DFT results

Formula  Theory  Remark  Thermochemical reaction threshold ΔE(0 K) [eV]
the gas-phase dissociative ionization e⁻ + GeH2(NMe2) → GeH(NMe2) + H⁺ + 2 e⁻  ωB97M-V//ωB97X-D3(BJ)  not checked against measurements  15.09